BiSc2IrO8 (Cmmm, #65) by r2SCAN -> convex hull distance ΔE_hull 0.0 meV/atom, atomisation energy per atom 5.48 eV/atom, calculated density 7.01 g/cm3, SOC-corrected formation energy -2.100 eV/atom